DFT results

monoclinic Y3Te2S2(001) surface [C2/m, no. 12], slab thickness = 14.4 Å
functional: r2SCAN+rVV10
surface energy: 0.5 J/m2

trigonal Co7Cu3 intermetallic [P3m1, no. 156], lithium replacing copper (Li_Cu) (site 1 of 3), doped with 8.33% lithium
functional: r²SCAN
density of states within about 0.4 eV of the Fermi level: 0.670 states/eV per atom
spin polarisation near the Fermi level: -59.63 %
net spin moment of the cell: 48.48 μB
largest spin moment on one atom: 1.866 μB

trigonal Mg2MnPd3 intermetallic [P-3m1, no. 164]
functional: mBEEF
remark: not the ground state
density of states within about 0.4 eV of the Fermi level: 0.402 states/eV per atom
spin polarisation near the Fermi level: -15.70 %
largest spin moment on one atom: 4.216 μB

rhombohedral Ta6Nb intermetallic [R-3, no. 148], (10-10) surface plane, slab thickness = 10.6 Å
functional: PBEsol
density of states within about 0.2 eV of the Fermi level: 1.260 states/eV per atom

tetragonal BaAuSn3 intermetallic [I4mm, no. 107], (100) surface plane, slab thickness = 5.0 Å
functional: LDA
remark: doubtful
work function: 3.9 eV

VIr2Se6 [C2/m]
functional: SevenNet-0 (machine-learned potential)
energy of formation: -0.4 eV/atom

orthorhombic Al4InP4Sb [Imm2, no. 44]
functional: v2-sregTM
hole mass (harmonic mean over directions): 0.345 m_e

monoclinic V2MgO2F8 [C2/m, no. 12]
functional: HSE06+D3(BJ)
remark: doubtful: it includes the strain energy of another functional's geometry
energy of formation: -2.9 eV/atom

trigonal tantalum germanide TaGe2 [P3_212, no. 153], lithium replacing germanium (Li_Ge), site fraction 1/18
functional: r²SCAN
density of states within about 0.4 eV of the Fermi level: 0.281 states/eV per atom

monoclinic In5P3Sb2(100) surface [C2, no. 5], slab thickness = 9.7 Å
functional: HISS+SOC
theoretical band gap: 1.6 eV

thortveitite (Sc2Si2O7) [C2/m, no. 12], carbon replacing silicon (C_Si), site fraction 1/6
functional: r2SCAN+rVV10
substitution energy: 6.6 eV

MnPd6Ni [P4/mmm], Au substituting for Pd (next to 2 Mn, 2 Ni and 8 Pd), 1 in 24
functional: PBEsol
substitution energy: 0.0 eV